DFT results

Within DFT-PBEsol, the (110) surface of Zr3PdZn2 (P4/mmm) (9.4 Å film) is found to have a surface energy of 1.81 J/m².
Within PET-OMat-S+D3(BJ) (machine-learned potential), MgLiH3 (11-20) (R-3) (7.4 Å thick film) is found to have a surface energy of 0.80 J/m².
Within vdW-DF-cx, the (100) surface of CaCu4Zn4 (I4/m) (8.2 Å film) (remark: doubtful: the cells may differ in a second way, such as a distortion that only some of them made, so their differences needn't come from the stated change) is found to have a work function of 3.13 eV.
Within LMBJ, Zn_Al in Al2O3 (Pbcn) (substituted fraction x = 1/16) is found to have a net spin moment of the cell of 1 μB and a largest spin moment on one atom of 0.294 μB.
Within DFT-r2SCAN, Sr4O3F2 (010) (C2/m) (5.4 Å thick film) is found to have an electron affinity of 1.34 eV.
Cd5S4Se (100) (I-4) (18.6 Å thick film) was studied in DFT-PBEsol, where its computed smallest direct gap equals 0.779 eV.
InAu4Sr2Si3 (P-4m2) was studied in PET-OMat-S (machine-learned potential), where its elastic constant C44 equals 27.47 GPa and its Poisson's ratio (Hill average) equals 0.352.
rock-salt YSe (Fm-3m) was studied in DFT-r2SCAN, where its density of states within about 0.4 eV of the Fermi level equals 0.496 states/eV per atom.
Within DFT-PBEsol, Ge substituting for Si in CoPdSi (P4/nmm) (1 in 8) is found to have a substitution energy of 0.80 eV.
Within rVV10, 6R-TaS2 is found to have a lattice constant a of 3.384 Å and a lattice constant c of 35.98 Å. As measured, it has a = 3.335, c = 35.85 Å (6R).
Within TM, O_N in ZrTiCN (R3m) (substituted fraction x = 1/7) (remark: doubtful: it includes the strain energy of another functional's geometry) is found to have a substitution energy of -2.04 eV.
Within SevenNet-l3i5 (machine-learned potential), YGaF6 (Fm-3m) is found to have a volume of 17.3 Å³ per atom.
Ti_Ge[0] (site 2 of 2) in TiHfGe2O8 (Cm) (relative to the pure elements, supercell of 36 atoms) was studied in DFT-HSE06, where its defect formation energy equals -4.81 eV.
TaNb11 (P2/m) was studied in PET-OMat-S (machine-learned potential), where its volume equals 18.3 Å³ per atom.
Within r2SCAN+rVV10, a neutral I-on-Pb antisite (8-fold site) in Pb4F7I (Cmcm) (24-atom cell) (remark: doubtful: the cell's symmetry or starting geometry may have kept it from a lower structure) is found to have a net spin moment of the cell of 3 μB and a largest spin moment on one atom of 1.530 μB.
Within vdW-DF2, Pb substituting for Al in Ti5NbAl2C4 (P-3m1) (25% Pb) is found to have a density of states within about 0.4 eV of the Fermi level of 0.392 states/eV per atom.
A (10-10) film of Hf2AlB6 (about 9 Å thick ({11-20} on the underlying hexagonal axes)) was studied in HSEsol+SOC, where its computed band gap equals 0.00 eV.
Cr4Fe5 (I4/mmm) was studied in DFT-r2SCAN (remark: doubtful: the run may have ended in a false, metastable or unconverged electronic or spin state), where its energy of formation equals 0.21 eV per atom.
The (110) surface of Y2ZnIn (P4/mmm) (12.7 Å film) was studied in vdW-DF-cx, where its computed band gap equals 0.00 eV.
AuAsO4 (100) (I-4) (15.1 Å thick film) was studied in DFT-HSE06, where its computed band gap equals 3.38 eV.
Within DFT-r2SCAN, a (0001) film of Mg4PdZn2 (about 7 Å thick (on the ordered crystal's own axes), with In for the outermost Mg) is found to have a work function of 4.55 eV.
Mn_Cu in ZnCu2SiS2Se2 (C2) (substituted fraction x = 1/8) was studied in DFT-HSE06 (remark: doubtful: the moment doesn't fit the electron count, so bands are partly filled on this k-mesh), where its computed widest gap near the Fermi level equals 1.836 eV, its computed gap between filled and empty levels equals 0.000 eV, its net spin moment of the cell equals 4.5 μB and its largest spin moment on one atom equals 4.084 μB.
Within PET-OMAD-S (machine-learned potential), Sn_i[0] in SnY5Te4 (I4/m) (relative to the pure elements, supercell of 30 atoms) is found to have a defect formation energy of 3.78 eV.
Within DFT-PBEsol, HfTiSi (Pnma) (remark: without LO-TO splitting) is found to have a top optical phonon of 396 cm⁻¹.
In6Y2La (10-10) (P6/mmm) (14.7 Å thick film) was studied in DFT-HSE06 (remark: doubtful), where its density of states within about 0.2 eV of the Fermi level equals 0.469 states/eV per atom.
NbTa2 (100) (I4/mmm) (9.8 Å thick film) was studied in r2SCAN+SOC, where its work function equals 3.69 eV.
Within vdW-DF3-opt1, Ir2TaMg (110) (P4/mmm) (6.3 Å thick film) (remark: doubtful: it includes the strain energy of another functional's geometry) is found to have a surface energy of 2.39 J/m².
Cd3ZnS3Se (Cm) was studied in SevenNet-l3i5+D3(BJ) (machine-learned potential), where its volume equals 24.6 Å³ per atom.
As_N in L-Mg2NF (substituted fraction x = 1/10) was studied in r2SCANh, where its computed widest gap near the Fermi level equals 3.139 eV and its computed gap between filled and empty levels equals 3.139 eV.
Within optB88-vdW, Sn2Hf6Ge (P-62m) (remark: doubtful: it includes the strain energy of another functional's geometry) is found to have an energy of formation of -0.41 eV per atom.
Within MACE-MPA-0 (machine-learned potential), AlCu2Co2 (10-11) (R-3m) (6.6 Å thick film) is found to have a surface energy of 1.56 J/m².
Within DFT-HSE06, ZnCu4La5 (101) (P4/mmm) (14.1 Å thick film) is found to have a density of states within about 0.2 eV of the Fermi level of 0.667 states/eV per atom.